D4-ordered silver antimony ditelluride; r2SCAN; mass density 7.09 g/cm3; signed distance to the hull of all other phases (positive above) 19 meV per atom; atomisation energy per atom 2.59 eV per atom; total density of states (TDOS) at EF 0.18 per eV per atom; vs experiment: AgSbTe2 (Fm-3m): density = 7.12 g/cm³ (composition may be Ag19Sb29Te52)